BuSH adsorbed on Si(100)-(2×1), with one Cl on each dimer atom (coverage 0.85 per nm², intact) was studied in r2SCAN+rVV10, where its deformation energy of the surface equals 0.00 eV, its deformation energy of the adsorbate equals 0.00 eV, its interaction energy of the deformed adsorbate and surface equals -0.36 eV and its nonlocal dispersion term of the adsorption energy equals -0.25 eV.
Within r2SCAN+rVV10, ClF3 on monoclinic HfO2(001) after fluorination to 7.6 bridging F per square nanometre (coverage 0.95 per nm², intact) (remark: one of several forms of this termination; the surface is metastable, as it has a lower form; at best metastable, as a reacted form is lower in r2SCAN+rVV10) is found to have a deformation energy of the surface of 0.17 eV, a deformation energy of the adsorbate of 0.17 eV, an interaction energy of the deformed adsorbate and surface of -1.23 eV, a nonlocal dispersion term of the adsorption energy of -0.26 eV, a zero-point energy change on adsorption of 0.03 eV and a highest harmonic wavenumber of the adsorbate of 775 cm-1.
Within r2SCAN+rVV10, EtOH adsorbed on bare rutile SnO2(110) (coverage 0.78 per nm², intact) is found to have a deformation energy of the surface of 0.35 eV, a deformation energy of the adsorbate of 0.33 eV, an interaction energy of the deformed adsorbate and surface of -2.72 eV and a nonlocal dispersion term of the adsorption energy of -0.34 eV.
Within r2SCAN+rVV10, single N atom adsorbed on an a-Al2O3 slab bearing 7.2 OH per square nanometre (coverage 0.90 per nm²) (remark: one small patch, and a learned potential made the glass; the surface is metastable, as it has a lower form; at best metastable, as a reacted form is lower in r2SCAN+rVV10; a bond of the surface opens) is found to have a deformation energy of the surface of 5.55 eV, an interaction energy of the deformed adsorbate and surface of -6.54 eV, a nonlocal dispersion term of the adsorption energy of -0.14 eV, a zero-point energy change on adsorption of 0.12 eV and a highest harmonic wavenumber of the adsorbate of 1271 cm-1.